Calculated properties

Within HSE06 on r2SCAN geometries, an O atom (bonded to 2 In and 1 Zn; to 2 In, 1 Ga and 1 Zn without the defect; 2.52 Å from the defect) at an O vacancy (charge +2; the missing O was bonded to 2 In and 2 Zn; nearest metals Zn at 1.9 Å, Zn at 2.3 Å, In at 2.3 Å, In at 3.0 Å and Zn at 3.3 Å) in low-density a-InGaZnO$_4$ model with ρ = 4.75 g·cm⁻³ (remark: such values missed their lab check; a learned potential made the glass; the structure isn't a minimum in HSE06; includes a lasting rearrangement of the glass) is found to have a ¹⁷O quadrupole coupling constant (C_Q) of 6.52 MHz.